Computed values

compound	space group	theory	energy of formation [eV/atom]
RhAl3 intermetallic	Cmcm, orthorhombic	DFT-HSE06	-0.7